First-principles data

Calculations on an O atom (bonded to 2 In and 1 Zn; 3.30 Å from the defect) at an O vacancy holding one H (charge -1; as H on metal; the missing O was bonded to 2 Ga and 1 Zn; nearest metals Zn at 1.5 Å, Ga at 1.7 Å, Ga at 2.1 Å, In at 3.3 Å and In at 3.8 Å) in amorphous InGaZnO4 of low density (5.24 g/cm³) with r2SCAN meta-GGA (remark: not checked against measurements; a learned potential made the glass; metals trap two of the electrons, and in HSE06 such forms are almost never as stable as charge +1; without the cell's charged background, about 0.2 eV higher per unit of positive charge; with the core hole its sign may differ) yield an initial-state O 1s binding-energy shift (relative to its element's mean in the defect-free film) of -0.59 eV and an initial-state O 1s binding-energy shift (relative to the same atom without the defect) of 0.02 eV.